At the rev-vdW-DF2//r²SCAN+rVV10 level, the reaction MoO2Cl2 → MoO2Cl* + Cl* at a full inhibitor layer of aniline (bound by aniline → C6H6N* + H*; 1.7 per nm²) on adsorbate-free amorphous HfO2 (1.19 nm² cell) (remark: not checked against measurements; in the adsorbed product the ligand only bridges to the surface; one patch of a glass that a learned potential made) shows a reaction energy to the adsorbed products, relative to the separated reactants of -0.88 eV.